First-principles data

| Formula | Space group | Functional | Result |
|---|---|---|---|
| CuAuS4 | P2/c | r2SCAN | 3d orbital population per Cu atom (occupied states) 9.7; copper 3d band centre (filled states only, valence band top at zero) -2.35 eV; 5d orbital population per Au atom (occupied states) 9.2; gold 5d band centre (filled states only, valence band top at zero) -5.03 eV; 3p orbital population per S atom (occupied states) 4.4; sulfur 3p band centre (filled states only, valence band top at zero) -4.36 eV |
| HgIn2PaI6 | R3 | r2SCAN+rVV10 | 5d orbital population per Hg atom (occupied states) 10; mercury 5d band centre (filled states only, valence band top at zero) -5.46 eV; 5s orbital population per In atom (occupied states) 1.9; indium 5s band centre (filled states only, valence band top at zero) -3.31 eV; 5p orbital population per In atom (occupied states) 1.0; 6d orbital population per Pa atom (occupied states) 2.4 |
| Mn5FeRh6 | Immm | r2SCAN | 3d orbital population per Mn atom (occupied states) 5.5; DOS-weighted average of E − E_F over occupied Mn 3d states -2.79 eV; 3d orbital population per Fe atom (occupied states) 6.4; DOS-weighted average of E − E_F over occupied Fe 3d states -3.89 eV; 4d orbital population per Rh atom (occupied states) 8.5; DOS-weighted average of E − E_F over occupied Rh 4d states -2.68 eV |
| PbSnH2Cl8 | C2/m | r2SCAN+rVV10 | 6s orbital population per Pb atom (occupied states) 2.0; lead 6s band centre (filled states only, valence band top at zero) -5.95 eV; 6p orbital population per Pb atom (occupied states) 1.2; 5s orbital population per Sn atom (occupied states) 1.1; tin 5s band centre (filled states only, valence band top at zero) -7.99 eV; 5p orbital population per Sn atom (occupied states) 1.8 |